DFT results

Within DFT-r2SCAN, AlGdO3 (Pm-3m) is found to have a net spin moment of 0.00 μ_B/atom. Within r2SCAN+D4, H2SiO (P-1) is found to have a net spin moment of 0.00 μ_B/atom. BeO (P63/mmc) was studied in DFT-PBE, where its net spin moment equals 0.00 μ_B/atom. Within DFT-r2SCAN, ReKO4 (I41/amd) is found to have a net spin moment of 0.00 μ_B/atom. Nb3C2N (P-3m1) was studied in DFT-r2SCAN, where its net spin moment equals 0.00 μ_B/atom. Within DFT-r2SCAN, Mo2CuLi2KO8 (P-3) is found to have a net spin moment of 0.00 μ_B/atom. Cs3PbBr5 (C2/c) was studied in r2SCAN+rVV10, where its net spin moment equals 0.00 μ_B/atom. Within DFT-r2SCAN, Cs2PbF6 (Fm-3m) is found to have a net spin moment of 0.00 μ_B/atom. HfHgNa2F8 (I-4) was studied in DFT-r2SCAN, where its net spin moment equals 0.00 μ_B/atom. MgNb2N4 (I41md) was studied in DFT-r2SCAN, where its net spin moment equals 0.00 μ_B/atom. Within DFT-r2SCAN, IrEuGe (I41md) is found to have a net spin moment of 0.00 μ_B/atom. Ga4Zn2Au3Co3 (P4/mmm) was studied in DFT-r2SCAN, where its net spin moment equals 0.00 μ_B/atom. CuLaBaTlO5 (C2) was studied in DFT-r2SCAN, where its net spin moment equals 0.00 μ_B/atom. Within DFT-r2SCAN, Al3Ni2Ca (P6/mmm) is found to have a net spin moment of 0.00 μ_B/atom. Within DFT-r2SCAN, monoclinic NiP2 is found to have a net spin moment of 0.00 μ_B/atom. Within DFT-r2SCAN, AlMgCsF6 (Imma) is found to have a net spin moment of 0.00 μ_B/atom. FeKF4 (P-6m2) was studied in r2SCAN+U, where its net spin moment equals 0.00 μ_B/atom. ZnCoO5P (C2/c) was studied in r2SCAN+U, where its net spin moment equals 0.00 μ_B/atom. Within r2SCAN+rVV10, ScHoO2Br2 (P4mm) (remark: 4f moments left out) is found to have a net spin moment of 0.00 μ_B/atom. Within DFT-r2SCAN, Al2ZnCo (P4/mmm) is found to have a net spin moment of 0.00 μ_B/atom. HBrO3 (Cc) was studied in r2SCAN+D4, where its net spin moment equals 0.00 μ_B/atom. Within r2SCAN+D4, P2S2Cl12 (P3) is found to have a net spin moment of 0.00 μ_B/atom. PdCs5P2 (Cmcm) was studied in DFT-r2SCAN, where its net spin moment equals 0.00 μ_B/atom. LuO2H (Pmn21) was studied in r2SCAN+rVV10, where its net spin moment equals 0.00 μ_B/atom.